Computed values

We ran r2SCAN on a (20-1)-oriented surface of Sr$_5$Ge$_2$N$_6$ (C2/m, monoclinic) and found that its surface energy σ is 0.80 J m-2.
We ran r2SCAN on Y2Ge3 (Immm) and found that its avg. imaginary dielectric constant from band-to-band transitions (800–2500 nm) is 32.1, its volume-normalized absorption cross-section of a small spherical particle in water, averaged over λ = 700–1350 nm is 4.4 μm² per μm³ and its volume-normalized absorption cross-section of a small spherical particle in water, averaged over λ = 400–700 nm is 11.4 μm² per μm³.
When PbNd₂S₄ (I4̄2d) is calculated with HSE06 (remark: 4f levels left out), the calculated bandgap energy is 2.69 eV.
We ran r2SCAN on Ni$_3$Sb (I4/mmm, tetragonal) and found that its decomposition energy ΔE$_d$ (compound minus competing phases) is 20 meV atom⁻¹.
We ran r2SCAN on Sc$_7$Ti$_4$N$_{12}$ (C2/m, monoclinic) and found that its shear modulus is 166 GPa and its Young's modulus of elasticity is 395 GPa.
When CdGeTe$_3$ (R3m, rhombohedral) is calculated with r2SCAN+D4, the magnetic moment is 0.00 Bohr magnetons per atom.
When CuBe$_2$CoO$_4$ (P-3m1, trigonal) (temperature: 300) is calculated with Boltzmann equation in r2SCAN+U, the average κ$_{lat}$ (r2SCAN+U, 300 K) is 125.5 W/m-K, the lattice thermal conductivity along the least conductive direction at 300 K (BTE, r2SCAN+U) is 63.99 W/m-K, the κ$_L$,max/κ$_L$,min at 300 K from the r²SCAN+U phonon BTE is 2.44, the average phonon linewidth-to-frequency ratio at 300 K from the Boltzmann transport equation with r2SCAN+U is 0.45 % and the relative contribution of phonon coherences to the lattice thermal conductivity at 300 K (BTE, r2SCAN+U) is 0.14 %.
We ran HSE06 on HgGaAlGeP4 (P21) and found that its formation enthalpy is -0.32 eV/atom.
When MgBeSe2 (Pna21) (temperature: 300) is calculated with r2SCAN+rVV10, the lattice thermal conductivity along the most conductive direction at 300 K (BTE, r2SCAN) is 15.24 W/m-K, the r2SCAN-BTE orientationally averaged lattice thermal conductivity at 300 K in the isotopically pure limit is 15.88 W/m-K, the r2SCAN BTE 4ph share of heat-carrying phonon scattering at T = 300 K is 8.1 %, the thermal-conductivity-weighted median phonon mean free path at 300 K from r2SCAN BTE calculations is 127.2 nm, the lattice thermal conductivity along the a axis at 300 K from the Boltzmann transport equation with r2SCAN is 14.06 W/m-K and the lattice thermal conductivity along the b axis at 300 K (BTE, r2SCAN) is 15.24 W/m-K.
We ran r2SCANh, of the electrons alone, at long wavelengths on ordered Ga$_{0.5}$Al$_{0.5}$Sb$_{0.75}$As$_{0.25}$ (C2, monoclinic) and found that its optical birefringence is 0.023 and its refractive index n is 3.321.
We ran HSE06 on SrNb$_2$N$_4$ (Pnma, orthorhombic) and found that its calculated bandgap energy is 2.30 eV.
When YPt (Cmcm) is calculated with G0W0@r2SCAN, the G0W0 electron lifetime at 2 eV is 6.3 fs, the electron λ$_{inel}$ (2 eV, G₀W₀) is 2.2 nm, the electron λ$_{inel}$ (5 eV, G₀W₀) is 0.6 nm, the inelastic lifetime τ of 2 eV holes in the G0W0 approximation is 9.3 fs and the hot-hole inelastic mean free path λ$_h$ at 2 eV from one-shot GW is 1.9 nm.